DFT results

(100) Ni2TlS2 surface (I4/mmm), film thickness 5.6 Å by DFT-LDA → density of states N(E) averaged over approximately EF ± 0.2 eV 0.859 states/eV per atom
CoAl6 (C2/m), (100) surface, 4.3 Å film by DFT (PBE) → density of states N(E) averaged over approximately EF ± 0.2 eV 0.671 states/eV per atom
(11-20) Be surface (P63/mmc), film thickness 6.8 Å by DFT (PBE) → density of states N(E) averaged over approximately EF ± 0.2 eV 0.117 states/eV per atom
TaGeSi (P3212), (0001) surface, 8.9 Å film by DFT (PBEsol) → density of states N(E) averaged over approximately EF ± 0.2 eV 0.705 states/eV per atom
(110) rock-salt TiN surface, film thickness 9.0 Å by DFT (PBEsol) → density of states N(E) averaged over approximately EF ± 0.2 eV 0.401 states/eV per atom
Hf2CSi (Imm2) by r2SCAN meta-GGA → density of states N(E) averaged over approximately EF ± 0.2 eV 0.683 states/eV per atom, mean Fermi speed 3.428 10⁵ m/s
Ir, (001) surface slab, ~10 Å thick, outermost Ir replaced by Ru by vdW-DF → density of states N(E) averaged over approximately EF ± 0.2 eV 1.190 states/eV per atom
(100) NiAgCu2 surface (I-4m2), film thickness 7.4 Å by r²SCAN+rVV10 → density of states N(E) averaged over approximately EF ± 0.2 eV 0.558 states/eV per atom
(001) NiH surface (Fm-3m), film thickness 11.2 Å by r2SCAN meta-GGA (remark: doubtful) → density of states N(E) averaged over approximately EF ± 0.2 eV 0.458 states/eV per atom
TiNbO4 (I-4m2), (100) surface, 5.9 Å film by DFT (PBEsol) → density of states N(E) averaged over approximately EF ± 0.2 eV 0.352 states/eV per atom, spin polarisation near the Fermi level 13.12 %, maximum spin magnetic moment on a single atom 0.121 Bohr magnetons
FeCo5 (P-6m2) by DFT (PBEsol) → density of states N(E) averaged over approximately EF ± 0.2 eV 1.005 states/eV per atom, maximum spin magnetic moment on a single atom 2.142 Bohr magnetons
(001) rock-salt ZrN surface, film thickness 9.1 Å by DFT-LDA → density of states N(E) averaged over approximately EF ± 0.2 eV 0.447 states/eV per atom
W (Im-3m), (110) surface, 8.9 Å film by DFT (PBEsol) → density of states N(E) averaged over approximately EF ± 0.2 eV 0.713 states/eV per atom
(110) Mo2Pt3Pd surface (Pmm2), film thickness 9.0 Å by DFT (PBE) → density of states N(E) averaged over approximately EF ± 0.2 eV 0.698 states/eV per atom
TiMoS4 (Pm) by DFT (PBEsol) → density of states N(E) averaged over approximately EF ± 0.2 eV 0.582 states/eV per atom
(010) VW2CN2 surface (Amm2), film thickness 4.3 Å by DFT (PBEsol) → density of states N(E) averaged over approximately EF ± 0.2 eV 0.748 states/eV per atom
AlSb, (110) surface slab, roughly 8 angstroms thick by PBEsol+D3(BJ) → density of states N(E) averaged over approximately EF ± 0.2 eV 0.400 states/eV per atom
(11-20) Mo2C surface (P-3m1), film thickness 4.6 Å by DFT (PBE) → density of states N(E) averaged over approximately EF ± 0.2 eV 0.958 states/eV per atom
PdNi, (100) surface slab, ~13 Å thick ({111} of the parent cubic lattice) by vdW-DF-C09 → density of states N(E) averaged over approximately EF ± 0.2 eV 1.624 states/eV per atom, spin polarisation near the Fermi level -78.99 %, maximum spin magnetic moment on a single atom 0.855 Bohr magnetons
TiSi2, (001) surface slab, ~11 Å thick, outermost Ti replaced by Hf by RPBE → density of states N(E) averaged over approximately EF ± 0.2 eV 0.459 states/eV per atom
Co2NiSi6 (I4/mmm) by DFT (PBE) → density of states N(E) averaged over approximately EF ± 0.2 eV 0.256 states/eV per atom
(0001) hcp Ti surface, film thickness 11.6 Å by r2SCAN meta-GGA → density of states N(E) averaged over approximately EF ± 0.2 eV 1.380 states/eV per atom
(111) L12 Pd3Fe surface, film thickness 9.0 Å by DFT (PBE) → density of states N(E) averaged over approximately EF ± 0.2 eV 0.886 states/eV per atom, spin polarisation near the Fermi level -52.20 %, maximum spin magnetic moment on a single atom 3.304 Bohr magnetons
PdNb2S6 (C2/m), two-dimensional structure, layer count 2 by r²SCAN+D3(BJ) → density of states N(E) averaged over approximately EF ± 0.2 eV 0.145 states/eV per atom